Compound & Symmetry & System & Theory & Result \\
\hline
Cd3ZnSe3Te & Cm & at 4.5 GPa & r²SCAN0 & volume 26.4 Å³/atom \\
BaAuZn2 & R3m & - & DFT-HSE06 & computed band gap 0.00 eV \\
BaLaAg2Sb2 & P-3m1 & - & WC & formation energy -0.78 eV/atom \\
NaAlS2 & C2/c & - & DFT-HSE06 & volume 22.7 Å³/atom \\